Calculated properties

transition-state theory on optB88-vdW//r²SCAN+rVV10 gives HfCl4 adsorbed on a full inhibitor layer of (dimethylamino)trimethylsilane (bound by SiMe3(NMe2) + H* → SiC3H9* + C2H7N; 0.7 per nm²) on methylated a-SiO2 (SiOCH model) with 2.8 Si-CH3 and 1.4 OH per nm² (1.45 nm² cell) (remark: not checked against measurements; one patch of a glass that a learned potential made; the slab may have a lower form; with estimated vibrations) a decadic logarithm of the molecular desorption rate constant in s⁻¹ at 150 °C of 10.4, a decadic logarithm of the molecular desorption rate constant in s⁻¹ at 250 °C of 11.6 and a decadic logarithm of the molecular desorption rate constant in s⁻¹ at 350 °C of 12.4.